Within r²SCAN+rVV10, a free-standing (001) slab of monoclinic (P21/c) Hf0.5Zr0.5O2 with 6 cation layers (alternating planes of hafnium and zirconium, uptake of 1 H2O per 27 Å² cell on each face) (remark: not checked against measurements) is found to have a surface stress σ_s parallel to the 5.11 Å side of the cell (+ tensile, − compressive) of 0.32 N/m, a τ_⊥ (surface stress normal to the 5.11 Å cell edge, tension positive) of 1.49 N/m and a magnitude of the surface shear stress along the 5.11 Å cell edge of 0.66 N/m.